Simulation summary

Formula, Case, Functional, Remark, Result
"chlorinated α-Al2O3(0001), with 5.1 terminal Cl and 5.1 bridging OH per nm²", "reaction O-H* + Hf(NEtMe)4 → O-Hf(NEtMe)3* + HNEtMe (first ligand exchange), 1.37 nm² cell", ωB97M-V//r²SCAN+rVV10, "r2SCAN+rVV10 missed its lab check on barriers; other bonds change too; the path ends above the lowest product, and the step's own rise may be far lower", effective energy barrier including the desorption step (largest climb from any state to any later state) 2.62 eV
α-cristobalite SiO2(101) with a surface Si-H density of 4.9 nm⁻², "etch step (*O)3SiH + HF(g) + H2O(g) → (*O)2SiHF + *OH + H2O(g) (HF breaking the Si-O back bond, with H2O as the proton's relay), simulation cell of 1.63 nm²", RPBE//r²SCAN+rVV10, r2SCAN+rVV10 missed its lab check on barriers; a better way to the gas may need less, "overall E_a (max. rise from any state to a later one, incl. desorption) 1.15 eV"
C diffusion into the Mo(100) surface, "1.3 C/nm², most stable site at depth ≤ 2.15 Å → most stable site at 2.15–4.3 Å depth", r²SCAN+rVV10 on rescaled rev-vdW-DF2 geometries, the same calculation in rev-vdW-DF2 missed its lab check, "E_a (overall, without ZPE) 2.09 eV"
"hydroxylated anatase-phase TiO2 (001), terminal OH site density 4.7 per nm²", "reaction O-H* + Ti(OiPr)4 → O-Ti(OiPr)3* + iPrOH (first ligand exchange), A = 1.28 nm² per surface cell", ωB97M-V//r²SCAN+rVV10, "r2SCAN+rVV10 missed its lab check on barriers; a barrierless path may exist; a lower path may exist; the path ends above the lowest product, and the step's own rise may be far lower", effective energy barrier including the desorption step (largest climb from any state to any later state) 0.97 eV
O migration toward the Si/Ti-terminated (210) face of TiSi from just beneath it, "axes b < c < a, 1.0 O atoms/nm², from its most stable site 2.15 to 4.3 Å deep to that up to 2.15 Å deep", BEEF-vdW on rescaled rev-vdW-DF2 geometries, not checked against measurements, "E_a (overall, without ZPE) 0.34 eV"
"fluorinated monoclinic HfO2(-111), with 18.3 F per nm²", "ligand transfer F* + AlCl2(CH3) → Cl* + AlFCl(CH3), which hands Cl to a top Hf atom (originally bonded to 5 F and 3 O), 1.31 nm² cell", ωB97M-V//r²SCAN+rVV10, "r2SCAN+rVV10 missed its lab check on barriers; a higher saddle may lie on the way; a lower path may exist; a more strongly bound state lies off this path; other bonds change too; the barrier may be largely the molecule's release from another site; the starting site has a lower form; the surface is metastable, as it has a lower form", overall activation barrier including product desorption (maximum energy increase from any state to a subsequent one) 1.89 eV
Si(100)-(2×1):H (one H per dimer atom), "reaction Si-H* + La(iPrCp)3 → Si-La(iPrCp)2* + iPrCpH (ligand exchange on a hydrogen-ended surface), in-plane supercell area of 1.18 nm²", r²SCAN+rVV10, not checked against measurements, "overall E_a (max. rise from any state to a later state, incl. desorption) 1.72 eV"
"β-Si3N4 (0001) surface with NH2 and NH densities of 6.0 and 6.0 nm⁻², respectively", "reaction N-H* + N-Si(SiCl3)Cl2* → (N)2Si(SiCl3)Cl* + HCl (later ligand exchange; following N-H* + Si2Cl6 → N-Si(SiCl3)Cl2* + HCl; the grafted Si is bonded to one NH of the surface; SiCl3 = trichlorosilyl), A = 1.50 nm² per surface cell", HSE06-D3(BJ)//r²SCAN+rVV10, "r2SCAN+rVV10 missed its lab check on barriers; may be largely strain; other bonds change too; the path ends above the lowest product, and the step's own rise may be far lower; the saddle may be that of another motion", effective energy barrier including the desorption step (largest climb from any state to any later state) 1.88 eV
inward diffusion of B at the Si-terminated MnP-type RhSi(011) surface, "lattice setting b < a < c, 1.3 × 10¹⁴ B atoms/cm², initial state the most stable site at depth ≤ 2.15 Å, final state the most stable site at depth 2.15–4.3 Å", BEEF-vdW on rescaled rev-vdW-DF2 geometries, "not checked against measurements; metastable, as a structure with a displaced host atom lies lower", "E_a (overall, without ZPE) 1.36 eV"
subsurface S migration toward the (111) surface of Pd, "1.7 S atoms/nm², from the lowest-energy site at a depth of 2.15–4.3 Å to the lowest-energy site within 2.15 Å below the surface", BEEF-vdW on rescaled rev-vdW-DF2 geometries, not checked against measurements; the saddle leads to a state with a displaced host atom, "E_a (overall, without ZPE) 0.66 eV"
Nb(110) with 3.3 Cl/nm² on the terrace, "etch step *NbCl3 + *Cl → NbCl4(g) (the Nb is an adatom, and takes Cl from the terrace), surface area of 1.23 nm² per cell", rev-vdW-DF2//r²SCAN+rVV10, not checked against measurements; a higher saddle may lie on the way; the open-shell product is less sure; the saddle may be that of another motion, overall activation barrier including product desorption (maximum energy increase from any state to a subsequent one) 5.39 eV
near-surface B migration away from the bulk at stepped Ir(211), "B coverage 1.4 nm⁻², lowest-energy subsurface site (depth ≤ 2.15 Å) → lowest-energy adsorption site", RPBE on rescaled rev-vdW-DF2 geometries, not checked against measurements; the saddle leads to a state with a displaced host atom, "E_a (overall, without ZPE) 0.56 eV"
inward diffusion of H at the Si-terminated (10-11) facet of the hexagonal phase of MoSi2, "θ_H = 9.8 nm⁻² (7 atoms/cell), least-bound adatom, IS: lowest on-surface minimum, FS: lowest subsurface minimum at depth ≤ 2.15 Å, rest of the adlayer still adsorbed", BEEF-vdW on rescaled rev-vdW-DF2 geometries, not checked against measurements, "E_a (overall, without ZPE) 1.30 eV"
Ru(10-10) with 1.1 Cl/nm² on the terrace, "etch step *RuO3 + *Cl → RuO3Cl(g) (the Ru is an adatom, and takes Cl from the terrace), surface area of 0.92 nm² per cell", RPBE//r²SCAN+rVV10, not checked against measurements; its electronic state is in doubt; r2SCAN+rVV10's magnetism here may be an artefact; the open-shell product is less sure; the saddle may be that of another motion, overall activation barrier including product desorption (maximum energy increase from any state to a subsequent one) 5.87 eV
LaF3(0001) slab, "ligand transfer F* + AlCl(CH3)2 → CH3* + AlFCl(CH3), which hands CH3 to a top La atom (originally bonded to 9 F; already with 2 CH3 in place of as many F), surface area of 1.33 nm² per cell", RPBE//r²SCAN+rVV10, r2SCAN+rVV10 missed its lab check on barriers; a higher saddle may lie on the way; the ligand ends on another atom, overall activation barrier including product desorption (maximum energy increase from any state to a subsequent one) 2.17 eV
Ta(110) with 7.3 F/nm² on the terrace, "etch step *TaOF + *F → TaOF2(g) (the Ta is an adatom, and takes F from the terrace), surface area of 1.23 nm² per cell", rev-vdW-DF2//r²SCAN+rVV10, not checked against measurements; a higher saddle may lie on the way; its electronic state is in doubt; the open-shell product is less sure, overall activation barrier including product desorption (maximum energy increase from any state to a subsequent one) 4.30 eV